Computed values

[r²SCAN] CsCl-type SiRu in Pm-3m, (110) surface, 6.2 Å film: near-Fermi-level density of states (DOS, window half-width ≈ 0.2 eV) = 0.447 states/eV per atom
[GGA-PBE] potassium metal in Im3̄m, #229, (111) slab, 10.5 Å film (remark: doubtful): near-Fermi-level density of states (DOS, window half-width ≈ 0.2 eV) = 0.956 states/eV per atom
[DFT-LDA] Ni₂GeSi in Pmc2₁, #26, (010) slab, 5.7 Å film: near-Fermi-level density of states (DOS, window half-width ≈ 0.2 eV) = 0.640 states/eV per atom
[GGA-PBE] HfVGe, (001)-oriented film, about 7 Å thick (on the ordered crystal's own axes), with Pb for the outermost Ge: near-Fermi-level density of states (DOS, window half-width ≈ 0.2 eV) = 1.472 states/eV per atom
[RPBE] monoclinic CuF2 in P21/c, (001) surface, 7.0 Å film: near-Fermi-level density of states (DOS, window half-width ≈ 0.2 eV) = 0.703 states/eV per atom
[WC] titanium monosilicide, (010)-oriented film, about 10 Å thick, with Zr for the outermost Ti: near-Fermi-level density of states (DOS, window half-width ≈ 0.2 eV) = 0.668 states/eV per atom
[RPBE] ZrTiNiSi3 in Amm2, (010) surface, 7.4 Å film: near-Fermi-level density of states (DOS, window half-width ≈ 0.2 eV) = 0.698 states/eV per atom
[GGA-PBE] NbCrN in P4/nmm, (100) surface, 7.6 Å film (remark: doubtful): near-Fermi-level density of states (DOS, window half-width ≈ 0.2 eV) = 0.843 states/eV per atom